We ran PBEsol ΔSCF on r2SCAN+rVV10 geometries on an In atom (bonded to 3 C, and to O of the surface) of intact adsorbed InMe3 on hydroxylated anatase TiO$_2$(001) surface (4.7 terminal OH/nm²) (adsorbed at a surface density of 0.78 × 10¹⁴ per cm²) (remark: not checked against measurements; the real surface's full reconstruction is left out) and found that its In 3d5/2 binding energy shift relative to In bonded to 3 C in gas-phase trimethylindium is -1.42 eV.

We ran HSE06 ΔSCF on r2SCAN+rVV10 geometries on a surface In atom (bonded to 3 As, and to Cl of the adsorbate; 0.5 Å below the adsorbate-free surface's top heavy atom) beside intact adsorbed HfCl4 on clean In$_{0.5}$Ga$_{0.5}$As(110) (adsorbed at a surface density of 0.69 × 10¹⁴ per cm²) (remark: its lab check passed, but had no case like this; the alloy is an ordered stand-in) and found that its indium 3d5/2 core-electron binding energy shift (ΔCEBE) from the same level in the substrate is 0.29 eV.

When a surface In atom (bonded to 5 O, and to Cl of the adsorbate; 0.9 Å below the adsorbate-free surface's top heavy atom; one of 2 alike) beside reacted HCl (split into Cl (on In) and H (on O)) on bixbyite In$_2$O$_3$ exposing an adsorbate-free (111) plane (adsorbed at a surface density of 0.56 × 10¹⁴ per cm²) is calculated with HSE06 ΔSCF on r2SCAN+rVV10 geometries (remark: its lab check passed, but had no case like this; other products may be lower), the indium 3d5/2 core-electron binding energy shift (ΔCEBE) from the same level in the substrate is 0.23 eV.